We ran HSE on H_i-O_i in zinc-blende SiGe (F-43m, No. 216) (an ordered alloy, charge 0, spin 1/2, about Cs symmetry, nucleus: H with 1 Si at 1.52 Å, part of the defect, 4.59 Å from the atom with the most spin) (remark: this charge is never the stable one) and found that its smallest-magnitude principal value of the ¹H hyperfine tensor is -0.31 MHz, its intermediate-magnitude principal value of the ¹H hyperfine tensor is 0.79 MHz and its ¹H HFC A_zz (principal value of largest magnitude) is 2.11 MHz.
We ran HSE06 on r2SCAN geometries on a Ga atom (neighbours O at 1.84, 1.86 and 1.95 Å; nearest metal Zn at 2.83 Å; 1.81 Å from the defect) with the most spin in its sphere at an O vacancy (charge +1; the missing O was bonded to 1 Ga and 2 Zn; nearest metals Ga at 1.8 Å, Zn at 2.0 Å, Zn at 2.8 Å, Zn at 3.0 Å and Zn at 3.3 Å) in amorphous In-Ga-Zn-O (In:Ga:Zn = 2:1:1) (remark: not checked against measurements; a learned potential made the glass; this method's Ga and In couplings were 30 to 70% too small in two measured radicals; the isotropic part lacks core polarization; this form is never the stable one in HSE06) and found that its ⁶⁹Ga isotropic hyperfine coupling constant is 2304 MHz, its gallium-69 principal hyperfine value of least magnitude is 2224 MHz, its ⁶⁹Ga HFC tensor principal value of intermediate magnitude is 2225 MHz and its principal ⁶⁹Ga hyperfine coupling constant of largest magnitude is 2463 MHz.
We ran PBEsol on HSE06 geometries on an O vacancy (charge 0; 5.4 Å into the amorphous Al2O3 from the interface; nearest its centre are Al at 1.6 Å, Al at 1.6 Å and Al at 2.3 Å) in a stack of non-crystalline Al2O3 on the (-201) plane of beta-phase Ga2O3 (remark: atoms' shifts narrowly missed their lab check; one small model of the interface; the glass has partly ordered) and found that its defect-induced Al 2p core-level binding energy shift (initial-state approximation, single atom at 1.6 Å from the defect centre, lower-valued of 2 groups there) is -0.64 eV, its defect-induced Al 2p BE shift without final-state effects (one atom 1.6 Å from the defect center, higher signed value of the 2 site types there) is -0.47 eV, its initial-state Al 2p XPS shift produced by the defect at a single atomic site 2.3 Å from its center is -0.35 eV, its initial-state O 1s XPS shift produced by the defect at a single atomic site 2.3 Å from its center is -0.42 eV, its initial-state O 1s XPS shift produced by the defect at a single atomic site 2.6 Å from its center is -0.08 eV and its initial-state O 1s XPS shift produced by the defect at a single atomic site 2.7 Å from its center is -0.09 eV.
We ran r2SCAN+rVV10 on a free-standing (101) slab of polar orthorhombic (Pca21) ZrO2 with 12 cation layers (polar axis ∥ c, H2O adsorbed on both sides (3 per side per 37 Å² cell), the positive side losing 1 H⁺ per cell to the negative side) (remark: not checked against measurements) and found that its d_avg(H2O–cation) for 1-coordinate H2O at the negative polar surface is 2.39 angstrom and its ⟨q_Bader⟩ for H2O coordinated by 1 cation on the negative polar face is 0.00 e.
When the gas-phase DI process e⁻ + SiH(OH)2 → 2e⁻ + SiH(OH)⁺ + OH is calculated with PBE0-D3(BJ)//ωB97X-D3(BJ) (remark: not checked against measurements), the thermochemical threshold E_th(0 K) is 12.58 eV.
We ran DD-PBE0 on self-trapped holes (a peroxide at charge +2) in amorphous In-Ga-Zn oxide (In:Ga:Zn = 1:2:1) (on atoms within a few Å of an O site at the top of the valence band, originally bonded to Ga at 1.78 Å, Zn at 1.96 Å, In at 2.02 Å) (remark: a learned potential made the glass; not checked against measurements, and a related check on crystals missed; a single hole may be bound too weakly; one site in one model) and found that its (+1/0) thermodynamic transition level below the conduction band edge is 2.53 eV and its (+1/0) thermodynamic transition level above the valence band edge is 1.28 eV.
We ran rev-vdW-DF2 on C2H6 on Mo(321) and found that its ΔZPE of adsorption is 0 eV, its sum of net atomic Bader charges over the adsorbate is -0.05 e, its work-function difference between the surface with and without the adsorbate, one adsorbate per 1.11 nm² is -0.48 eV and its maximum harmonic vibrational wavenumber of the adsorbate is 3023 cm^-1.
When the gas-phase dissociative ionization e⁻ + GeMe(NH2)3 → GeMe(NH2)2⁺ + NH2 + 2 e⁻ is calculated with r2SCAN-D4//ωB97X-D3(BJ) (remark: not checked against measurements), the thermochemical threshold E_th(0 K) is 9.46 eV.